MgCuIn4 in I4/mcm, Ag substituting for Cu, 1 in 4 by SCAN+rVV10 (remark: doubtful) -> density of states within about 0.4 eV of the Fermi level 0.282 states/eV per atom
Sr3Pd4Sb4 in Pmmm, neutral Sb on the Pd site (site 2 of 3), 33-atom cell by DFT-HSE06 -> density of states within about 0.4 eV of the Fermi level 0.306 states/eV per atom
PdTe2 in P-3m1, substitutional Ca on the Pd site, 1 in 9 by mBEEF -> density of states within about 0.4 eV of the Fermi level 0.498 states/eV per atom
MoSi2-type Ti2Pd in I4/mmm by DFT-HSE06 -> density of states within about 0.4 eV of the Fermi level 0.497 states/eV per atom
Fe2PtPdSi2 in P4mm, Os substituting for Fe, 1 in 8 by DFT-r2SCAN -> density of states within about 0.4 eV of the Fermi level 0.466 states/eV per atom, spin polarisation near the Fermi level -59.17 %, net spin moment of the cell 15.66 μB, largest spin moment on one atom 2.502 μB
In2S in R-3m, Cd substituting for In (3-fold site), 1 in 16 by DFT-r2SCAN -> density of states within about 0.4 eV of the Fermi level 0.270 states/eV per atom
Pd3NiSi2Ge2 in Pm by DFT-PBEsol -> density of states within about 0.4 eV of the Fermi level 0.296 states/eV per atom, energy of mixing from Pd3NiGe4 and Pd3NiSi4 in the Pm structure 11.48 meV/atom
Ni3Cu3Al2 in P3m1 by GAM -> density of states within about 0.4 eV of the Fermi level 0.811 states/eV per atom, spin polarisation near the Fermi level -50.83 %, largest spin moment on one atom 0.747 μB
YbCuAl2 in C2/m, neutral Al on the Yb site (20-fold site), 36-atom cell by DFT-r2SCAN -> density of states within about 0.4 eV of the Fermi level 0.364 states/eV per atom
ScRu2Ga2 in P4/mbm, neutral missing Sc atom, 30-atom cell by DFT-r2SCAN -> density of states within about 0.4 eV of the Fermi level 0.409 states/eV per atom
Pd2AsTe in P21/c, substitutional Ge on the As site, 1 in 8 by BEEF-vdW -> density of states within about 0.4 eV of the Fermi level 0.467 states/eV per atom
Sc2HfRu3 in P-3m1 by r²SCAN+rVV10 -> density of states within about 0.4 eV of the Fermi level 0.610 states/eV per atom